First-principles data

According to PBE0-D3(BJ)//ωB97X-D3(BJ), the gas-phase dissociation Al(OiPr)2 → Al(OiPr) + OiPr (remark: not checked against measurements) has a bond dissociation energy at 0 K of 2.73 eV.
According to LAK on r2SCAN geometries, an O atom (neighbours In at 2.01 Å (which has 4 O), In at 2.13 Å (6 O), In at 2.23 Å (6 O); 2.6 Å from the defect) at an O vacancy (charge +1; the missing O was bonded to 4 In; nearest metals In at 2.2 Å, In at 2.3 Å, In at 2.3 Å, In at 2.4 Å and In at 3.6 Å) in amorphous InGaO_x (In/Ga = 3/1) (remark: a learned potential made the glass; it may ionize in a larger cell; this form is never the stable one in HSE06) has a net s spin on the atom (in its PAW sphere) of 0.005 electrons and a net p spin on the atom (in its PAW sphere) of 0.041 electrons.
According to DLPNO-CCSD(T)/CBS//B3LYP-D4 plus ωB97M-V/SMD solvation with no outer waters and a literature proton hydration energy, [WO₂F₂(H₂O)₂] = [WO₂F₂(OH)(H₂O)]⁻ + H⁺ in aqueous solution (remark: the same calculation in ωB97M-V/SMD missed its lab check; the method's mean absolute error on like measurements is 4.4 log units) has a pKa at 25 °C of 1.7.
According to DFT (r2SCAN), the Hᵢ–Nb_Zr pair in monoclinic ZrO₂ (charge -1, C1 symmetry, atom: the defect's H, with 1 Nb, 3 O and 1 Zr as neighbours) has a single-atom (Einstein) wavenumber (stiffest axis, with all other atoms held) of 1720 cm-1, a single-atom (Einstein) wavenumber (middle axis, with all other atoms held) of 1199 cm-1 and a single-atom (Einstein) wavenumber (softest axis, with all other atoms held) of 904 cm-1.
According to DFT (r2SCAN), sulfur at the (101̄2)[12̄10] symmetric tilt grain boundary in hcp ruthenium (lowest-energy site, one solute atom per 0.69 nm²) has a shortest S-Ru distance from the solute of 2.40 Å, a Bader charge of the S solute of -0.61 e and a Voronoi volume of the S solute of 12.6 Å³.
According to transition-state theory on r2SCAN+rVV10, the reaction O-[C3H9Si]* + SiH(NMe2)3 → O-SiH(NMe2)2* + [C3H9Si]NMe2 (SiH(NMe2)3 = tris(dimethylamino)silane) at a full inhibitor layer of (dimethylamino)trimethylsilane (bound by SiMe3(NMe2) + H* → SiC3H9* + C2H7N; 2.8 per nm²), less one molecule per cell, on amorphous SiO2 with 4.1 OH per nm² (1.45 nm² cell, gas at 10 Pa) (remark: not checked against measurements; one patch of a glass that a learned potential made; the slab has a lower form; with estimated vibrations) has a log10 of the prefactor of the reaction from the adsorbed state in s⁻¹ (250 °C) of 11.3 and a log10 of the rate constant of the reaction from the adsorbed state in s⁻¹ (250 °C) of -11.5.
According to r2SCAN+rVV10 on r2SCAN geometries, one excess K atom in hydrogenated a-SiCN at 39 at.% H (charge state +1, averaged over cells) (remark: not checked against measurements; the glass is a bond-switching model) has a barrier to migrate 10 Å from its lowest site of 0.81 eV.
According to scalar-relativistic LDA, an isolated pair of neutral As and Tl atoms (lowest electronic state found, spin-unrestricted) (remark: unlike r2SCAN's) has a net number of unpaired spins (0.4 Å apart) of 2 and a net number of unpaired spins (0.5 Å apart) of 0.00.
At the CCSD(T)//ωB97X-D3(BJ) level, the unimolecular gas-phase decomposition of SiH(SH) to SiH + SH (remark: not checked against measurements) shows a bond dissociation energy at 0 K of 3.77 eV.
According to PBE0-D3(BJ)//ωB97X-D3(BJ), the gas-phase dissociation RhCp(chd) → Rh(chd) + Cp (chd: 1,3-cyclohexadiene) (remark: not checked against measurements) has a bond dissociation energy at 0 K of 4.46 eV.
According to ωB97M-V//ωB97X-D3(BJ), the gas-phase dissociation RuO2Br⁻ → RuOBr⁻ + O (remark: not checked against measurements; unsure, as CCSD(T) disagrees) has a dissociation energy at 0 K of 5.57 eV.
According to hybrid DFT (HSE06), wz-AlN:Zn,V with 4.17% Zn and 2.08% V as percentages of all cation sites (zero external stress, random alloy modelled by one Al₄₅Zn₂VN₄₈ SQS) (remark: this method missed its lab check) has a calculated band gap (counting any defect levels) of 2.80 eV.
According to HSE06 ΔSCF on r2SCAN+rVV10 geometries, a Hf atom (in Cl3Hf; bonded to 3 Cl, and to 3 O of the surface) of the adsorbed product of the step O-H* + HfCl4 → O-HfCl3* + HCl on Al₂O₃(11̄02) (α phase, hydroxylated, terminal OH: 4.1 nm⁻², bridging OH: 4.1 nm⁻²) (adsorbate coverage of 0.82 per nm²) (remark: not checked against measurements; the product may have lower forms; less sure for a transition metal in a compound) has a core-level Hf 4f7/2 binding-energy shift (relative to Hf bonded to 4 Cl in gaseous HfCl4) of -1.69 eV.
At the RPBE on r2SCAN geometries level, copper diffusion via vacancies in W (Im3̄m) (replacing tungsten, with a tungsten-site vacancy as its partner) (remark: the same calculation in r2SCAN missed its lab check on differences between solutes) shows an activation energy of diffusion with equilibrium vacancies of 4.75 eV and an activation energy of diffusion at a fixed vacancy concentration of 1.51 eV.
According to r2SCAN molecular dynamics, one impact of a neutral 5 eV Ar atom on graphite cut parallel to the (0001) plane (polar angle of incidence 45°, impact parameters of 1.90 Å and 1.47 Å with respect to two first-layer C atoms, surface temperature 0 K, evaluated when the force on the projectile peaks) (remark: the total energy wasn't well conserved; one trajectory, not a mean) has a kinetic energy of the projectile of 2.73 eV.
At the PBEsol ΔSCF on r2SCAN+rVV10 geometries level, a C atom (in C5CrO5; bonded to O and Cr) of reacted Cr(CO)6 (split into C5CrO5 (on Cu) and CO (on Cu)) on clean Cu(111) (adsorbate coverage of 1.14 per nm²) (remark: its lab check passed, but had no case like this; other products may be lower; a charge-transfer final state, so the main line may lie higher) shows a core-level C 1s binding energy (from the Fermi level, calibrated to one measured line) of 286.10 eV.
According to optB88-vdW//rev-vdW-DF2, Mo(PF₃)₄(ads) on Mo₃Si(110) with Si termination (remark: the same calculation in rev-vdW-DF2 missed its lab check) has a formation energy (against Mo(s), HF(g), PH3(g) and H2(g)) of -9.76 eV.
According to r2SCAN+rVV10, bis(ethylcyclopentadienyl)ruthenium adsorbed on a full inhibitor layer of butylphosphonic acid (bound by BuPO3H2 + OH* → PC4H10O3* + H2O; 4.7 per nm²), less one molecule per cell, on non-crystalline Ta₂O₅ with 4.7 surface OH groups per square nanometer (surface cell area 1.27 nm²) (remark: not checked against measurements; one patch of a glass that a learned potential made; the reference layer relaxed to a lower form; the slab has a lower form) has a molecular adsorption energy (negative if bound) of -0.75 eV.
According to r2SCAN on r2SCAN+rVV10 geometries, a surface Cl atom (bonded to Ga of the adsorbate; 2.6 Å above the adsorbate-free surface's top heavy atom) beside reacted GaMe3 (split into C2H6ClGa (with Cl from the slab, with no bond to the surface) and CH3 (on Si)) on Si(100)-(2×1), with one Cl on each dimer atom (coverage 0.85 per nm²) (remark: other products may be lower) has a Bader charge of Cl (ground state) of -0.63 e and a Bader charge of Cl (with the core hole, counting its charge) of 0.10 e.
According to LAK on r2SCAN geometries, an O atom (bonded to 2 Ga and 1 Zn; 2.89 Å from the defect) at interstitial H (charge -1; as H on metal; nearest metals Zn at 1.7 Å, Zn at 1.8 Å, In at 2.2 Å, Zn at 2.5 Å and In at 3.2 Å) in InGaZnO₄ with an amorphous structure (remark: such values missed their lab check; a learned potential made the glass; usually not the lowest form at this charge) has a quadrupole coupling C_Q of ¹⁷O of 3.45 MHz.
At the HSE06 (partly with r2SCAN force constants) + T-matrix level, Cuᵢ in B4 ZnO (defect charge of +1) (remark: not checked against measurements; the defect's scattering is probably a little low; a weak resonance can come from the cell's size) shows a resonant phonon-scattering frequency of 2.0 THz.
At the ωB97M-V without VV10//ωB97X-D3(BJ) level, gaseous VO(NH2)3 (name: triamidooxovanadium) shows a dipole moment of 2.53 D.
According to harmonic transition-state theory on r2SCAN+rVV10//rev-vdW-DF2, acac* + H₂O₂* → Hacac* + OOH* on Rh(111) (Hacac: acetylacetone (enol), acac: acetylacetonate) (remark: the same calculation in rev-vdW-DF2 missed its lab check on barriers; a bond is so stretched that an adsorbate may be little more than its pieces; the path may rise further; only an estimate, as no saddle converged; the slab's lower magnetic state isn't used) has a log10 of the backward rate constant in s⁻¹ (300 °C, per site at unit coverages) of 11.8.
At the DFT-PBEsol level, a single Mo adatom on the Mo_0.75Mn_0.25 surface alloy on Mo(110) (alloyed in the top layer only) (remark: the added element's arrangement is assumed) shows a distance to the nearest Mo atom (at the easiest hop's saddle) of 2.28 Å, a height above the clean surface's outermost atom (at the easiest hop's saddle) of 1.79 Å, a Bader charge (at the easiest hop's saddle) of -0.06 e and a magnitude of its Hirshfeld spin moment (at the easiest hop's saddle) of 0.05 μB.